| formula | symmetry | system | method | result |
|---|---|---|---|---|
| SrTlO2Br | P21/m | (010) surface, 8.7 Å film | hybrid DFT (HSE06) | ionization potential 6.44 eV |
| HfZr4Zn | P4/mmm | (110) surface, 4.4 Å film | DFT (r2SCAN) | work function 4.01 eV |
| Al₃MoSc₂ | R3̄m | - | r2SCAN+D3(BJ)-ATM | density of states within about 0.4 eV of the Fermi level 0.670 states/eV per atom |
| MgBePo2 | P-4m2 | - | PET-MAD-S 1.6 (machine-learned potential) | bulk modulus 37 GPa |